First-principles data

Ba2OsHO6 [Cm], neutral O vacancy (site 5 of 5), 30-atom cell, from the pure elements
functional: WC
remark: not the ground state; doubtful: it includes the strain energy of another functional's geometry
formation enthalpy: 2.4 eV